Calculations on monoclinic Ge3HfN8Si2 [Pm] with PBE yield a volume per atom of 13 Å^3/atom.